Computed values

Zn on In's site with added H near the interface of amorphous Al2O3 on bixbyite In2O3(001), 3.9 Å into the bixbyite In2O3 from interface 1 | HISS (remark: one site in one model; a metastable level in HSE06; involves a charge at which the stack's own anions bond to each other; the same calculation in HSE06 missed its lab check) | ε(+2/+1) relative to the valence band maximum of bixbyite In2O3: 1.35 eV